Calculated properties

With DFT-r2SCAN, we obtain for CaYAg2 (P4/mmm) a worst-axis ρ_0λ of 13.3 ×10⁻¹⁶ Ω m².
With r2SCAN+rVV10, we obtain for YScAsTe (R3m) a worst-axis ρ_0λ of 71.7 ×10⁻¹⁶ Ω m².